CaH₈Mg₃ (space group Immm), at 4.5 GPa by r²SCAN0 -> computed energy band gap 4.71 eV
AlInN₂ (space group P3m1), on the lattice of GaAlN2 by HSE06@PBE -> computed energy band gap 1.92 eV; vs measured: Al0.5In0.5N (alloy, wurtzite, P63mc): optical gap 2.56 eV (film, sputtered on sapphire, degenerate n-type 10^20-10^21 cm-3, Burstein-Moss shifted)
C2SiN4 (space group Pm) by DFT-PBEsol -> computed energy band gap 2.26 eV
BiS₃Sb (space group C2), +1% biaxial strain in the (001) plane by DFT-PBEsol -> computed energy band gap 0.78 eV